Zr8Sn4CN3 [P-3m1] by DFT (r2SCAN) → bulk modulus B 146 GPa
aluminum vanadate [Cmcm] by DFT (r2SCAN) → magnetic moment per atom 0.00 μB/atom